We ran DFT-LDA on a two-dimensional crystal of RhFeSe2 (space group #115) (layer count 1) and found that its average DOS within approximately ±0.2 eV of the Fermi level is 0.430 states/eV per atom.
When the (101) surface of Al4InIr5 (space group #123) (8.8 Å thick layer) is calculated with BLYP, the average DOS within approximately ±0.2 eV of the Fermi level is 0.454 states/eV per atom.